## O₄PtZn₂ (P4₃22), mobile electrons
r²SCAN + spin-orbit coupling results
maximum PF/τ at 300 K: 11 ×10¹⁰ W/(m K² s)
maximum PF/τ at 600 K: 23 ×10¹⁰ W/(m K² s)
maximum PF/τ at 900 K: 31 ×10¹⁰ W/(m K² s)

## MgMoO4·H2O (P-1), electrons
HSE06 + spin-orbit coupling results
maximum PF/τ at 300 K: 7.3 ×10¹⁰ W/(m K² s)
maximum PF/τ at 600 K: 9.4 ×10¹⁰ W/(m K² s)
maximum PF/τ at 900 K: 9.7 ×10¹⁰ W/(m K² s)